## Pm-3m ScRh₃(110)/P4₂/mnm IrO₂(100)
r2SCAN+rVV10 results
work of separation: 3.42 J/m²
shortest distance across: 2.00 Å
contact potential: -2.35 eV

## C2/m Pt₃Si(10-1)/Fm-3m Ag(110)
r2SCAN+rVV10 results
work of separation: 2.52 J/m²
shortest distance across: 2.62 Å
contact potential: 1.12 eV

## Pm-3m Pd₃Sn(110)/P-43m Cu₃NbS₄(110), fit 2
r2SCAN+rVV10 results
remark: this method failed a lab check: work of separation
work of separation: 1.55 J/m²

## Fm-3m BaF₂(110)/P3₁21 B₂O₃(01-11)
r2SCAN+rVV10 results
work of separation: 0.525 J/m²
shortest distance across: 1.45 Å
interface dipole: -1.69 eV

## Fd-3m Co3O4(110) on Fd-3m Si(110)
r2SCAN+rVV10 results
work of separation: 3.13 J/m²
shortest distance across: 1.66 Å
interface dipole: -0.549 eV

## Pmmn Cu3Al(001) on P4/nmm AgLaOS(103)
r2SCAN+rVV10 results
remark: this method failed a lab check: work of separation
work of separation: 1.72 J/m²

## P6₃/mmc ScAl₃C₃(0001)/R-3m Al₄C₃(0001)
r2SCAN+rVV10 results
work of separation: 2.17 J/m²
shortest distance across: 2.10 Å
interface dipole: -0.478 eV

## Pmn2₁ TaIrTe₄(001)/Im-3m Li(110)
r2SCAN+rVV10 results
work of separation: 1.05 J/m²
shortest distance across: 2.58 Å
contact potential: 1.22 eV

## Im-3m Na(100)/Fm-3m Pd(100)
r2SCAN+rVV10 results
work of separation: 1.94 J/m²
shortest distance across: 2.70 Å
contact potential: -2.52 eV

## P6₃/mmc Nb₂AlC(0001)/P6₃/mmc Cr₂AlC(0001)
r2SCAN+rVV10 results
work of separation: 5.38 J/m²
shortest distance across: 2.48 Å
contact potential: 0.00227 eV

## I-42d AgAlS₂(110)/I4/mmm La₂O₂Te(102)
r2SCAN+rVV10 results
work of separation: 0.921 J/m²
shortest distance across: 1.77 Å
interface dipole: 2.10 eV

## P-3m1 CaCd₂P₂(0001)/R-3m Ca₂AsI(0001)
r2SCAN+rVV10 results
work of separation: 0.223 J/m²
shortest distance across: 3.12 Å
interface dipole: 0.721 eV

## Pm-3n Cr3Si(100) on Aea2 Si2CN4(100)
r2SCAN+rVV10 results
remark: this method failed a lab check: work of separation
work of separation: 2.06 J/m²

## Fd-3m ZrW2(110) on Pm-3n Cr3Si(110)
r2SCAN+rVV10 results
work of separation: 5.55 J/m²
shortest distance across: 2.22 Å
contact potential: -0.496 eV

## P-6m2 InSe(0001)/P-3m1 Ge₂As₂Te₅(0001)
r2SCAN+rVV10 results
work of separation: 0.284 J/m²
shortest distance across: 3.95 Å
interface dipole: 0.139 eV

## Fddd Ag₂SO₄(011)/I-42d CuInSe₂(110)
r2SCAN+rVV10 results
work of separation: 0.804 J/m²
shortest distance across: 2.14 Å
interface dipole: 0.0661 eV